Relaxed structures from a DFT study of OOH adsorbed on Ru(0001) precovered with 5.9 CH3 per nm²

They can include metastable forms and reference structures, such as a clean host or a free molecule. Learned potentials proposed many of the starting structures, and made any amorphous part.

A slab (C6H19O2Ru64), relaxed in rev-vdW-DF2 with the first 32 atoms held:
91
Lattice="10.8425 0 0 -5.4212 9.3898 0 0 0 22.5" pbc="T T F"
Ru 0 1.565 6
Ru 2.711 1.565 6
Ru 5.421 1.565 6
Ru 8.132 1.565 6
Ru -1.355 3.912 6
Ru 1.355 3.912 6
Ru 4.066 3.912 6
Ru 6.777 3.912 6
Ru -2.711 6.26 6
Ru 0 6.26 6
Ru 2.711 6.26 6
Ru 5.421 6.26 6
Ru -4.066 8.607 6
Ru -1.355 8.607 6
Ru 1.355 8.607 6
Ru 4.066 8.607 6
Ru 1.355 0.783 8.138
Ru 4.066 0.783 8.138
Ru 6.777 0.783 8.138
Ru 9.487 0.783 8.138
Ru 0 3.13 8.138
Ru 2.711 3.13 8.138
Ru 5.421 3.13 8.138
Ru 8.132 3.13 8.138
Ru -1.355 5.477 8.138
Ru 1.355 5.477 8.138
Ru 4.066 5.477 8.138
Ru 6.777 5.477 8.138
Ru -2.711 7.825 8.138
Ru 0 7.825 8.138
Ru 2.711 7.825 8.138
Ru 5.421 7.825 8.138
Ru 0.006 1.561 10.247
Ru -1.354 3.919 10.236
Ru 4.079 3.916 10.239
Ru 2.729 1.548 10.258
Ru 5.414 1.564 10.252
Ru 8.112 1.562 10.296
Ru 1.345 3.923 10.259
Ru 6.784 3.903 10.273
Ru -2.675 6.228 10.304
Ru -0.014 6.254 10.271
Ru 2.724 6.265 10.272
Ru 5.425 6.262 10.261
Ru -4.065 8.613 10.254
Ru -1.338 8.62 10.27
Ru 1.354 8.612 10.271
Ru 4.055 8.604 10.255
Ru 1.336 0.816 12.325
Ru 9.573 0.791 12.317
Ru 0.011 3.098 12.292
Ru 5.458 3.107 12.347
Ru 2.755 3.157 12.29
Ru 4.053 5.431 12.328
Ru 1.42 5.455 12.318
Ru 6.746 5.554 12.344
Ru -2.764 7.838 12.302
Ru -0.021 7.784 12.324
Ru 5.434 7.821 12.314
Ru 2.692 7.873 12.339
Ru 4.025 0.774 12.39
Ru 6.828 0.763 12.495
Ru 8.125 3.169 12.452
Ru -1.337 5.489 12.544
O 6.7 2.4 13.727
C 0.088 1.578 14.082
O -1.879 4.13 14.108
C 2.776 4.665 14.055
C 6.66 7.106 14.062
C -0.68 6.624 14.273
H -0.13 7.621 14.29
H 2.587 8.061 14.331
C 2.106 9.101 14.273
C 3.951 0.854 14.543
H 0.982 1.087 14.534
H 10.045 1.093 14.546
H 0.082 2.633 14.453
H 2.787 3.625 14.467
H 1.907 5.182 14.523
H 3.694 5.158 14.478
H 6.657 6.081 14.516
H 5.733 7.601 14.463
H -3.328 7.668 14.501
H 8.236 4.434 14.689
H 8.219 0.374 14.812
H -0.022 5.936 14.826
H 3.086 1.421 14.916
H 4.867 1.351 14.895
H -1.569 6.824 14.889
H 1.187 9.003 14.868
H -1.52 9.234 14.978

A slab (C6H19O2Ru64), relaxed in rev-vdW-DF2 with the first 32 atoms held:
91
Lattice="10.8425 0 0 -5.4212 9.3898 0 0 0 22.5" pbc="T T F"
Ru 0 1.565 6
Ru 2.711 1.565 6
Ru 5.421 1.565 6
Ru 8.132 1.565 6
Ru -1.355 3.912 6
Ru 1.355 3.912 6
Ru 4.066 3.912 6
Ru 6.777 3.912 6
Ru -2.711 6.26 6
Ru 0 6.26 6
Ru 2.711 6.26 6
Ru 5.421 6.26 6
Ru -4.066 8.607 6
Ru -1.355 8.607 6
Ru 1.355 8.607 6
Ru 4.066 8.607 6
Ru 1.355 0.783 8.138
Ru 4.066 0.783 8.138
Ru 6.777 0.783 8.138
Ru 9.487 0.783 8.138
Ru 0 3.13 8.138
Ru 2.711 3.13 8.138
Ru 5.421 3.13 8.138
Ru 8.132 3.13 8.138
Ru -1.355 5.477 8.138
Ru 1.355 5.477 8.138
Ru 4.066 5.477 8.138
Ru 6.777 5.477 8.138
Ru -2.711 7.825 8.138
Ru 0 7.825 8.138
Ru 2.711 7.825 8.138
Ru 5.421 7.825 8.138
Ru 1.359 8.602 10.239
Ru 0.007 1.541 10.26
Ru 2.72 1.55 10.258
Ru 5.423 1.562 10.268
Ru 8.14 1.551 10.261
Ru -1.353 3.922 10.264
Ru 1.353 3.911 10.266
Ru 4.077 3.909 10.254
Ru 6.773 3.918 10.251
Ru -2.693 6.242 10.275
Ru 5.425 6.243 10.263
Ru -0.007 6.256 10.266
Ru 2.724 6.263 10.275
Ru -4.066 8.615 10.263
Ru -1.337 8.611 10.277
Ru 4.057 8.604 10.262
Ru -0.02 3.109 12.319
Ru 8.067 3.104 12.33
Ru 2.736 3.167 12.316
Ru 4.041 5.439 12.34
Ru 1.385 5.455 12.317
Ru 6.771 5.534 12.344
Ru -2.745 7.82 12.319
Ru 0.018 7.849 12.332
Ru 5.436 7.791 12.328
Ru 2.713 7.87 12.341
Ru 1.365 0.801 12.383
Ru 3.997 0.773 12.384
Ru 9.508 0.765 12.377
Ru 5.481 3.109 12.356
Ru -1.334 5.456 12.378
Ru 6.808 0.808 12.472
C -0.012 1.464 13.795
O 6.769 2.44 13.78
C 6.739 7.055 14.05
C 1.378 8.633 14.04
H -0.053 2.606 14.125
C 2.734 4.673 14.058
H 0.474 7.963 14.277
H 2.29 7.969 14.281
C 3.788 0.81 14.53
H 2.723 3.637 14.484
H 1.838 5.193 14.483
H 3.627 5.176 14.511
C -1.275 5.371 14.526
H 6.746 6.031 14.504
H -3.213 7.588 14.47
H 5.836 7.573 14.473
H 0.021 0.997 14.795
H 2.756 0.98 14.873
H 4.428 1.622 14.908
H -2.125 4.776 14.895
H -0.35 4.904 14.898
H -1.339 6.388 14.942
H 1.388 9.354 14.88
H -1.278 9.249 14.954
H 6.986 2.075 15.507
O 7.039 1.612 16.378
H 7.867 1.92 16.778

A slab (C6H19O2Ru64), relaxed in rev-vdW-DF2 with the first 32 atoms held:
91
Lattice="10.8425 0 0 -5.4212 9.3898 0 0 0 22.5" pbc="T T F"
Ru 0 1.565 6
Ru 2.711 1.565 6
Ru 5.421 1.565 6
Ru 8.132 1.565 6
Ru -1.355 3.912 6
Ru 1.355 3.912 6
Ru 4.066 3.912 6
Ru 6.777 3.912 6
Ru -2.711 6.26 6
Ru 0 6.26 6
Ru 2.711 6.26 6
Ru 5.421 6.26 6
Ru -4.066 8.607 6
Ru -1.355 8.607 6
Ru 1.355 8.607 6
Ru 4.066 8.607 6
Ru 1.355 0.783 8.138
Ru 4.066 0.783 8.138
Ru 6.777 0.783 8.138
Ru 9.487 0.783 8.138
Ru 0 3.13 8.138
Ru 2.711 3.13 8.138
Ru 5.421 3.13 8.138
Ru 8.132 3.13 8.138
Ru -1.355 5.477 8.138
Ru 1.355 5.477 8.138
Ru 4.066 5.477 8.138
Ru 6.777 5.477 8.138
Ru -2.711 7.825 8.138
Ru 0 7.825 8.138
Ru 2.711 7.825 8.138
Ru 5.421 7.825 8.138
Ru 5.415 1.561 10.249
Ru -1.356 3.91 10.248
Ru 4.078 3.918 10.245
Ru 0.005 1.561 10.25
Ru 2.731 1.551 10.261
Ru 8.116 1.562 10.298
Ru 1.355 3.917 10.259
Ru 6.779 3.892 10.271
Ru -2.692 6.243 10.27
Ru -0.004 6.274 10.274
Ru 2.721 6.265 10.271
Ru 5.419 6.263 10.264
Ru -4.062 8.608 10.258
Ru -1.324 8.616 10.27
Ru 1.35 8.609 10.264
Ru 4.067 8.602 10.261
Ru 1.345 0.807 12.326
Ru 9.577 0.786 12.322
Ru 0.01 3.085 12.295
Ru 5.465 3.097 12.35
Ru 2.751 3.158 12.293
Ru -1.362 5.405 12.331
Ru 4.042 5.436 12.337
Ru 1.395 5.465 12.316
Ru 6.752 5.543 12.322
Ru -2.739 7.818 12.302
Ru 5.446 7.815 12.33
Ru 2.696 7.868 12.336
Ru 4.027 0.785 12.387
Ru -0.045 7.754 12.388
Ru 6.837 0.765 12.495
Ru 8.121 3.154 12.481
O 6.698 2.398 13.745
C 0.146 1.617 14.092
O -1.86 4.235 14.097
C 2.716 4.714 14.057
C 6.747 7.069 14.06
C 2.209 9.14 14.243
H 2.671 8.088 14.304
C 3.888 0.988 14.521
H 1.068 1.165 14.53
H 0.12 2.678 14.452
H 2.708 3.69 14.495
H 1.815 5.23 14.475
H 3.605 5.231 14.506
H 6.691 6.039 14.498
C -0.303 7.219 14.471
H -3.187 7.556 14.489
H 5.865 7.61 14.495
H 10.131 1.116 14.582
H -2.586 4.545 14.673
H -0.991 6.399 14.723
H 8.35 0.404 14.754
H 4.91 0.901 14.917
H 3.494 1.958 14.855
H 0.679 6.954 14.891
H 1.308 9.055 14.862
H 3.255 0.199 14.955
H -0.661 8.133 14.96

A slab (C6H19O2Ru64), relaxed in rev-vdW-DF2 with the first 32 atoms held:
91
Lattice="10.8425 0 0 -5.4212 9.3898 0 0 0 22.5" pbc="T T F"
Ru 0 1.565 6
Ru 2.711 1.565 6
Ru 5.421 1.565 6
Ru 8.132 1.565 6
Ru -1.355 3.912 6
Ru 1.355 3.912 6
Ru 4.066 3.912 6
Ru 6.777 3.912 6
Ru -2.711 6.26 6
Ru 0 6.26 6
Ru 2.711 6.26 6
Ru 5.421 6.26 6
Ru -4.066 8.607 6
Ru -1.355 8.607 6
Ru 1.355 8.607 6
Ru 4.066 8.607 6
Ru 1.355 0.783 8.138
Ru 4.066 0.783 8.138
Ru 6.777 0.783 8.138
Ru 9.487 0.783 8.138
Ru 0 3.13 8.138
Ru 2.711 3.13 8.138
Ru 5.421 3.13 8.138
Ru 8.132 3.13 8.138
Ru -1.355 5.477 8.138
Ru 1.355 5.477 8.138
Ru 4.066 5.477 8.138
Ru 6.777 5.477 8.138
Ru -2.711 7.825 8.138
Ru 0 7.825 8.138
Ru 2.711 7.825 8.138
Ru 5.421 7.825 8.138
Ru 5.409 1.563 10.25
Ru 4.07 3.919 10.229
Ru 2.733 6.276 10.244
Ru 1.375 8.589 10.243
Ru -0.008 1.572 10.269
Ru 2.726 1.568 10.271
Ru 8.13 1.575 10.255
Ru -1.375 3.894 10.276
Ru 1.361 3.9 10.267
Ru 6.786 3.892 10.279
Ru -2.719 6.241 10.277
Ru 5.428 6.247 10.277
Ru 0.006 6.264 10.264
Ru -4.045 8.607 10.265
Ru -1.359 8.611 10.289
Ru 4.066 8.609 10.256
Ru 1.329 0.775 12.327
Ru 6.766 0.835 12.301
Ru 9.53 0.763 12.331
Ru 2.759 3.135 12.321
Ru 0.019 3.178 12.328
Ru -1.295 5.463 12.316
Ru 1.342 5.456 12.284
Ru 4.082 5.468 12.325
Ru -2.717 7.777 12.345
Ru 0.052 7.877 12.328
Ru 5.398 7.864 12.308
Ru 4.02 0.745 12.392
Ru 5.384 3.143 12.428
Ru 6.808 5.56 12.366
Ru 2.646 7.849 12.355
Ru 8.154 3.119 12.626
O 6.661 2.228 13.716
C 0.189 4.759 14.046
C -0.034 0.07 14.06
C 4.098 3.971 14.066
C 1.568 7.995 14.239
H 3.101 3.504 14.345
H 3.972 5.081 14.316
C -3.523 6.447 14.27
H 0.442 7.834 14.338
H -2.925 7.407 14.39
H 0.877 0.575 14.478
C 3.963 0.637 14.541
H 9.935 0.629 14.489
O 8.726 3.382 14.52
H 0.136 3.718 14.456
H 1.084 5.231 14.511
H -0.704 5.272 14.475
H 5.35 8.442 14.51
H 1.753 8.957 14.74
H 4.809 3.596 14.819
H -2.929 5.665 14.769
H 6.394 6.633 14.836
H 1.989 7.176 14.845
H 4.917 1.055 14.899
H 3.134 1.243 14.939
H -1.564 9.006 14.934
H 7.991 2.945 14.997

A slab (C6H19O2Ru64), relaxed in rev-vdW-DF2 with the first 32 atoms held:
91
Lattice="10.8425 0 0 -5.4212 9.3898 0 0 0 22.5" pbc="T T F"
Ru 0 1.565 6
Ru 2.711 1.565 6
Ru 5.421 1.565 6
Ru 8.132 1.565 6
Ru -1.355 3.912 6
Ru 1.355 3.912 6
Ru 4.066 3.912 6
Ru 6.777 3.912 6
Ru -2.711 6.26 6
Ru 0 6.26 6
Ru 2.711 6.26 6
Ru 5.421 6.26 6
Ru -4.066 8.607 6
Ru -1.355 8.607 6
Ru 1.355 8.607 6
Ru 4.066 8.607 6
Ru 1.355 0.783 8.138
Ru 4.066 0.783 8.138
Ru 6.777 0.783 8.138
Ru 9.487 0.783 8.138
Ru 0 3.13 8.138
Ru 2.711 3.13 8.138
Ru 5.421 3.13 8.138
Ru 8.132 3.13 8.138
Ru -1.355 5.477 8.138
Ru 1.355 5.477 8.138
Ru 4.066 5.477 8.138
Ru 6.777 5.477 8.138
Ru -2.711 7.825 8.138
Ru 0 7.825 8.138
Ru 2.711 7.825 8.138
Ru 5.421 7.825 8.138
Ru 1.364 3.907 10.246
Ru 6.781 3.904 10.24
Ru -4.064 8.614 10.245
Ru 0.017 1.57 10.262
Ru 2.719 1.565 10.284
Ru 5.419 1.565 10.267
Ru 8.145 1.571 10.264
Ru -1.348 3.909 10.269
Ru 4.071 3.905 10.269
Ru -2.692 6.249 10.27
Ru 2.718 6.25 10.272
Ru 0.003 6.251 10.268
Ru 5.412 6.251 10.266
Ru -1.337 8.594 10.268
Ru 1.353 8.599 10.269
Ru 4.074 8.599 10.254
Ru 1.353 0.744 12.345
Ru 4.085 0.75 12.348
Ru 6.833 0.783 12.31
Ru 9.464 0.775 12.314
Ru 0.021 3.133 12.335
Ru 2.696 3.142 12.349
Ru 5.442 3.142 12.342
Ru 8.115 3.153 12.336
Ru 6.768 5.439 12.315
Ru 1.362 5.457 12.332
Ru -2.762 7.84 12.308
Ru 5.456 7.836 12.315
Ru 2.712 7.864 12.321
Ru -1.351 5.495 12.413
Ru 4.067 5.505 12.386
Ru -0.018 7.884 12.361
C 1.344 3.879 14.019
C 6.775 3.884 14.021
C 8.227 0.051 14.06
C -4.135 8.605 14.081
C -0.601 8.84 14.234
H 4.225 0.427 14.341
H 1.321 4.936 14.408
H 6.785 4.927 14.436
O -1.283 5.797 14.356
H 1.327 0.268 14.475
H 9.157 0.528 14.472
H 7.385 0.631 14.503
H 0.423 3.402 14.451
H 2.22 3.379 14.502
H 5.881 3.373 14.468
H 7.682 3.398 14.465
C 4.054 5.685 14.54
H -3.281 8.06 14.537
H 5.783 8.158 14.517
H 2.759 8.411 14.494
H -1.215 8.077 14.736
H 0.3 9.023 14.834
H 3.167 6.222 14.908
H 4.949 6.197 14.922
H 4.037 4.669 14.963
O -1.41 4.611 15.291
H -1.304 5.094 16.135

A slab (C6H19O2Ru64), relaxed in rev-vdW-DF2 with the first 32 atoms held:
91
Lattice="10.8425 0 0 -5.4212 9.3898 0 0 0 22.5" pbc="T T F"
Ru 0 1.565 6
Ru 2.711 1.565 6
Ru 5.421 1.565 6
Ru 8.132 1.565 6
Ru -1.355 3.912 6
Ru 1.355 3.912 6
Ru 4.066 3.912 6
Ru 6.777 3.912 6
Ru -2.711 6.26 6
Ru 0 6.26 6
Ru 2.711 6.26 6
Ru 5.421 6.26 6
Ru -4.066 8.607 6
Ru -1.355 8.607 6
Ru 1.355 8.607 6
Ru 4.066 8.607 6
Ru 1.355 0.783 8.138
Ru 4.066 0.783 8.138
Ru 6.777 0.783 8.138
Ru 9.487 0.783 8.138
Ru 0 3.13 8.138
Ru 2.711 3.13 8.138
Ru 5.421 3.13 8.138
Ru 8.132 3.13 8.138
Ru -1.355 5.477 8.138
Ru 1.355 5.477 8.138
Ru 4.066 5.477 8.138
Ru 6.777 5.477 8.138
Ru -2.711 7.825 8.138
Ru 0 7.825 8.138
Ru 2.711 7.825 8.138
Ru 5.421 7.825 8.138
Ru -1.336 3.9 10.238
Ru 4.069 3.911 10.238
Ru -0.009 1.578 10.275
Ru 2.719 1.576 10.274
Ru 5.421 1.567 10.265
Ru 8.14 1.565 10.255
Ru 1.348 3.901 10.276
Ru 6.788 3.912 10.272
Ru 5.426 6.245 10.27
Ru -2.716 6.253 10.275
Ru 0.009 6.256 10.271
Ru 2.725 6.271 10.268
Ru -4.054 8.593 10.259
Ru -1.358 8.609 10.253
Ru 1.372 8.601 10.264
Ru 4.064 8.606 10.253
Ru 4.04 0.732 12.343
Ru 9.52 0.717 12.348
Ru 1.31 0.784 12.334
Ru 6.793 0.846 12.339
Ru 2.704 3.12 12.338
Ru 4.087 5.436 12.311
Ru -1.359 5.468 12.322
Ru 1.392 5.517 12.339
Ru -2.675 7.825 12.335
Ru 5.418 7.849 12.315
Ru -0.04 7.862 12.315
Ru 0.034 3.127 12.39
Ru 5.453 3.099 12.443
Ru 8.085 3.091 12.438
Ru 6.774 5.539 12.392
Ru 2.67 7.784 12.359
O 6.788 2.265 13.809
C -1.307 3.833 13.756
C 5.383 9.377 14.047
C 4.066 3.809 14.055
H -1.354 4.993 14.09
C -1.389 8.645 14.084
H 3.032 3.393 14.315
H 4.013 4.899 14.344
C 2.08 6.89 14.251
H 0.873 0.515 14.446
H 1.549 5.886 14.362
H 5.429 8.33 14.45
H 4.041 0.31 14.475
C 6.768 5.66 14.545
H -0.517 8.135 14.549
H -2.301 8.17 14.52
H 9.933 0.47 14.561
H -1.314 3.38 14.764
H 4.738 3.356 14.802
H 3.029 6.755 14.794
H 1.453 7.599 14.81
H 6.863 4.626 14.913
H 5.84 6.099 14.942
H -3.226 6.244 14.93
H 7.711 1.782 15.269
O 8.404 1.518 15.924
H 7.954 1.503 16.783
